Computed values

With DFT (LDA), we obtain for tetragonal Bi1 Nb1 [I4₁md] (remark: doubtful) a C44 of 43.46 GPa and a Poisson's ratio (Hill) of 0.334.
Calculations on tetragonal Au1 Ni1 Sc2 V2 [P4/mmm] with DFT-PBE yield a D(E) averaged from about 0.2 eV below to about 0.2 eV above E_F of 1.024 states/eV per atom.
Calculations on monoclinic ordered Si₀.₅Ge₀.₅ [Cm] (biaxial ε_∥ = -0.8%, (010) plane) with DFT-PBE yield a lowest optical-branch frequency at the BZ center (negative for an imaginary mode) of 87.75 cm⁻¹.
With DFT (r2SCAN), we obtain for trigonal ordered ZrGe₀.₇₅Sn₀.₂₅ [P3m1] (biaxial ε_∥ = +1.2%, (0001) plane) a D(E) averaged from about 0.2 eV below to about 0.2 eV above E_F of 0.571 states/eV per atom.
With PBE0@PBE, we obtain for monoclinic Ga1 Li1 O4 Si1 [C2/m] a calculated min. direct gap of 6.160 eV.
Calculations on tetragonal La3 N3 O4 Ti2 [I-4m2] (uniaxial strain ∥ [001]: -0.5%) with DFT-PBEsol yield a calculated VBM–CBM gap of 0.9 eV.
Calculations on w-BN with LAK yield a calculated VBM–CBM gap of 6.3 eV. Measurements on BN (hexagonal, P63/mmc) find a band gap of 5.95 eV.
Calculations on trigonal Cd3 Mg1 S6 Zn2 [P3m1] with PET-OMat-S+D3(BJ) (machine-learned potential) yield a formation energy per atom of -0.9 eV per atom.